DFT results

Task: estimate the PBEsol result for a neutral Co-on-Cu antisite in La2CoCuO6 (R-3) (40-atom cell, from the pure elements).
Answer: E_f -1.00 eV

Task: estimate the r2SCAN result for a neutral Mg vacancy (next to 3 S and 1 Se) in Mg2Cd2S3Se (R3m) (32-atom cell, from the pure elements).
Answer: E_f 5.89 eV

Q: What does vdW-DF-cx give for a neutral Ge-on-Sn antisite in SnGe6Si (R3) (32-atom cell, from the pure elements) (remark: doubtful: it includes the strain energy of another functional's geometry)?
A: The E_f is -0.12 eV.

Q: What does r2SCAN give for neutral antisite nickel on the platinum sublattice in PtNi3 (Cmmm) (32-atom cell, Ni-rich)?
A: The E_f is 0.09 eV.

Q: What does r2SCAN give for a neutral Ta-on-Nb antisite (site 1 of 3) in Hf4TaNb3N8 (Pm) (32-atom cell, from the pure elements)?
A: The E_f is 0.11 eV.

Q: What does HSE06 give for a neutral interstitial carbon atom in Pd5Au (C2/m) (36-atom cell, Au-rich) (remark: doubtful: it includes the strain energy of another functional's geometry)?
A: The E_f is 0.14 eV.

Q: What does PET-OMAD-S (machine-learned potential) give for neutral antisite tungsten on the titanium sublattice in TiW6 (R-3m) (28-atom cell, Ti-rich)?
A: The E_f is 0.40 eV.

Q: What does HSE06 give for a neutral missing aluminum atom (next to 2 As and 2 Sb) in In4Al4As3Sb5 (Fmm2) (32-atom cell, from the pure elements) (remark: doubtful: it includes the strain energy of another functional's geometry)?
A: The E_f is 3.63 eV.

Task: estimate the LDA result for a neutral missing indium atom (site 2 of 4) in In4N3P (P3m1) (32-atom cell, from the pure elements) (remark: doubtful: it includes the strain energy of another functional's geometry).
Answer: E_f 5.02 eV

Q: What does HSE06 give for neutral antisite calcium on the iridium sublattice in BaCaIr2N2 (P-4m2) (24-atom cell, from the pure elements) (remark: doubtful: it includes the strain energy of another functional's geometry)?
A: The E_f is 1.21 eV.

Task: estimate the HSE06+D3(BJ) result for neutral antisite sulfur on the hafnium sublattice in HfZrS3Te (P-3m1) (36-atom cell, from the pure elements) (remark: doubtful: it includes the strain energy of another functional's geometry).
Answer: E_f 7.17 eV

Q: What does PET-MAD-S 1.6 (machine-learned potential) give for neutral antisite cadmium on the palladium sublattice in L10 PdCd (32-atom cell, Pd-rich)?
A: The E_f is 1.99 eV.